Simulation summary

With r2SCAN+rVV10, we obtain for a single Ti adatom at a close-packed step of Au(100) (remark: this method missed its lab check on barriers; the adatom is metastable, as it's lower once it enters or rearranges the surface; a lower route may have been missed) an energy barrier for hops parallel to the step, at its lower edge of 0.515 eV.
With RPBE, we obtain for the isolated Co adatom on Zn(0001) at an A step (square microfacet) (remark: the same calculation in r2SCAN+rVV10 missed its lab check on barriers; the adatom is metastable, as it's lower once it enters or rearranges the surface) an energy barrier for hops parallel to the step, at its lower edge of 0.008 eV.
Calculations on a single Mn adatom at an A step (with a square microfacet) of Ti(0001) with r2SCAN+rVV10 (remark: this method missed its lab check on barriers; the adatom is metastable, as it's lower once it enters or rearranges the surface; it may sink or react before it hops; functionals disagree on its spin) yield an energy barrier for hops parallel to the step, at its lower edge of 0.349 eV, an interlayer hopping barrier Ea, upper step edge → lower terrace of 1.023 eV and a step-edge exchange barrier for downward transport, referenced to the adatom at the upper edge of 0.304 eV.
Calculations on the isolated Ni adatom on Pt(111) at an A step (square microfacet) with GGA-PBEsol (remark: the same calculation in r2SCAN+rVV10 missed its lab check on barriers; a lower route may have been missed) yield an energy barrier for hops parallel to the step, at its lower edge of 0.812 eV.